Formula  Functional  Remark  Refractive index n at λ = 1550 nm
amorphous Ge36S33Se31  r2SCAN with HSE06's shift  a learned potential made the glass  2.365
amorphous Ge50As17Se24Te9  r2SCAN with HSE06's shift  a learned potential made the glass  4.066